a free-standing (110) film of 4 cation layers cut from rutile (P42/mnm) SnO2, 2×1 cell, with 4 HF taken up on each face per 43 Å² cell; r2SCAN+rVV10 (remark: not checked against measurements); change from the bulk in the spacing between cation layers 1 and 2 (counted from the surface, mean of both faces) -0.1 %; change from the bulk in the spacing between cation layers 2 and 3 (counted from the surface, mean of both faces) 0.1 %
unsupported 4-cation-layer slab model of the (100) surface of cubic fluorite CeO₂ (Fm-3m), bare surfaces; r2SCAN+rVV10 (remark: this method missed its lab check); change from the bulk in the spacing between cation layers 1 and 2 (counted from the surface, mean of both faces) 1.4 %; change from the bulk in the spacing between cation layers 2 and 3 (counted from the surface, mean of both faces) 0.8 %
free-standing wurtzite (P6_3mc) ZnO(0001) slab with 6 cation layers, bare surfaces; r2SCAN+rVV10 (remark: this method missed its lab check; the relaxation didn't fully converge; it may have no barrier to the lower form; only metastable); change from the bulk in the spacing between cation layers 1 and 2 (counted from the polarization's positive face) -6.2 %; change from the bulk in the spacing between cation layers 2 and 3 (counted from the polarization's positive face) -3.5 %; change from the bulk in the spacing between cation layers 3 and 4 (counted from the polarization's positive face) -4.0 %; change from the bulk in the spacing between cation layers 4 and 5 (counted from the polarization's positive face) -3.6 %; change from the bulk in the spacing between cation layers 5 and 6 (counted from the polarization's positive face) -3.1 %
substrate-free (100) slab of 6 cation planes cut from body-centered tetragonal AlN (space group P42/mnm), 5.3 × 5.3 × 3.1 Å cell setting, 2×1 lateral supercell, uptake of 2 HF per 33 Å² of each surface; r2SCAN+rVV10 (remark: not checked against measurements); change from the bulk in the spacing between cation layers 1 and 2 (counted from the surface, mean of both faces) 1.7 %; change from the bulk in the spacing between cation layers 2 and 3 (counted from the surface, mean of both faces) 0.5 %; change from the bulk in the spacing between cation layers 3 and 4 (counted from the surface, mean of both faces) 0.3 %